CoIr3Sb4Te4 [R3], +2.4% biaxial strain in the (0001) plane, other dimensions held by r2SCAN -> wavenumber of the lowest-lying optical phonon at the Brillouin zone centre (negative if imaginary) 88.90 cm⁻¹
MgIr2Sn2 [P-3m1], +0.75% biaxial strain in the (11-20) plane by PET-OMat-S (machine-learned potential) -> wavenumber of the lowest-lying optical phonon at the Brillouin zone centre (negative if imaginary) 70.31 cm⁻¹
TlHfS2Cl [P21/m], -1.5% uniaxial strain along [010] by r2SCAN -> wavenumber of the lowest-lying optical phonon at the Brillouin zone centre (negative if imaginary) 26.10 cm⁻¹, relative permittivity εr (electronic contribution, averaged over directions) 5.997, direction-averaged n(0) 2.449
RbAlPH [P63mc], +3% biaxial strain in the (0001) plane, other dimensions held by HSE06 -> wavenumber of the lowest-lying optical phonon at the Brillouin zone centre (negative if imaginary) 57.16 cm⁻¹
Rb2La2SSe3 [P3m1] by PBEsol -> wavenumber of the lowest-lying optical phonon at the Brillouin zone centre (negative if imaginary) 32.70 cm⁻¹, relative permittivity εr (electronic contribution, averaged over directions) 5.249, direction-averaged n(0) 2.291, extraordinary minus ordinary refractive index -0.290
ICl [Cmcm] by optB88-vdW (remark: doubtful: it relaxed to a cell whose proportions differ from the given one's by over 8%) -> wavenumber of the lowest-lying optical phonon at the Brillouin zone centre (negative if imaginary) 48.55 cm⁻¹
SrAg2S2 [I41/amd], +2% uniaxial strain along [110] by r2SCAN -> wavenumber of the lowest-lying optical phonon at the Brillouin zone centre (negative if imaginary) 11.66 cm⁻¹
NaAg2Cl3 [I4/mmm] by HSE06 -> wavenumber of the lowest-lying optical phonon at the Brillouin zone centre (negative if imaginary) 32.73 cm⁻¹
WAlS4 [Cmmm] by PBEsol -> wavenumber of the lowest-lying optical phonon at the Brillouin zone centre (negative if imaginary) -137.7 cm⁻¹
ZrS3 [P21/m], +1.5% uniaxial strain along [010] by GFN1-xTB (tight binding) (remark: doubtful: it relaxed to a cell whose proportions differ from the given one's by over 8%) -> wavenumber of the lowest-lying optical phonon at the Brillouin zone centre (negative if imaginary) 78.56 cm⁻¹
LaAuMgSb2 [P3m1] by PBEsol -> wavenumber of the lowest-lying optical phonon at the Brillouin zone centre (negative if imaginary) 50.26 cm⁻¹
Ca2Pd3Au [R-3m] by HSE06 -> wavenumber of the lowest-lying optical phonon at the Brillouin zone centre (negative if imaginary) 46.87 cm⁻¹
Na2CdCl4 [Cmmm] by r2SCAN -> wavenumber of the lowest-lying optical phonon at the Brillouin zone centre (negative if imaginary) 65.22 cm⁻¹, relative permittivity εr (electronic contribution, averaged over directions) 2.617, direction-averaged n(0) 1.618
VRu2Zn [P4/mmm], at 12 GPa by PBEsol -> wavenumber of the lowest-lying optical phonon at the Brillouin zone centre (negative if imaginary) 89.75 cm⁻¹
InGaZnO4 [R3m], -1% biaxial strain in the (0001) plane by PBEsol -> wavenumber of the lowest-lying optical phonon at the Brillouin zone centre (negative if imaginary) 85.97 cm⁻¹, Tr(κL)/3 at room temperature 23.64 W/mK, in-plane (⊥ c) lattice thermal conductivity at room temperature 26.65 W/mK, c-axis phonon thermal conductivity κph at room temperature 17.63 W/mK, directionally averaged lattice thermal conductivity at room temperature without isotope scattering 24.23 W/mK
GaAlAsSb [Pmc21], +1% biaxial strain in the (100) plane, other dimensions held by PBEsol -> wavenumber of the lowest-lying optical phonon at the Brillouin zone centre (negative if imaginary) 48.37 cm⁻¹